Task: estimate the RPBE result for Pd at the (10-11)[1-210] symmetric tilt grain boundary in hcp Ru (one solute atom per 0.66 nm²) (remark: only its sign in r2SCAN was checked against measurements).
Answer: solute-induced change in the work of separation per solute atom in the Rice-Wang model, lowest-energy site on either fracture surface (negative = embrittling) -0.97 eV

Q: What does RPBE give for grain-boundary Mg in fcc Cu, S11 (332)[1-10] symmetric tilt boundary (one solute per 1.20 nm² of boundary area) (remark: only its sign in r2SCAN was checked against measurements)?
A: The solute-induced change in the work of separation per solute atom in the Rice-Wang model, lowest-energy site on either fracture surface (negative = embrittling) is -0.01 eV.

Task: estimate the GGA-PBEsol result for bcc Mo Σ5 (310)[001] symmetrical tilt grain boundary with Ar impurity (one solute per 0.78 nm² of boundary area) (remark: only its sign in r2SCAN was checked against measurements).
Answer: solute-induced change in the work of separation per solute atom in the Rice-Wang model, lowest-energy site on either fracture surface (negative = embrittling) -6.42 eV